Calculated properties

With r²SCAN, we obtain for an orthorhombic CuPt3Mn(110) slab (space group Cmcm) (7.6 Å slab) (remark: not the ground state) an E_surf of 2.1 J/m^2.